First-principles data

r²SCAN gives GaMoTi (I4/mmm) a size of the Mo NMR quadrupolar coupling C_Q of 2.25 MHz, a frequency of the uppermost Mo NQR line of 0.669 MHz, an EFG V_zz (Ga) of -3.68 ×10²¹ V/m², an EFG asymmetry parameter η at the Ga site of 0.00, a size of the Ga NMR quadrupolar coupling C_Q of 15.2 MHz and a frequency of the uppermost Ga NQR line of 7.60 MHz. r²SCAN predicts that V6Mo5Sb (Immm) has a shortest V–Mo distance of 2.61 angstrom and a shortest V–Sb distance of 2.74 angstrom.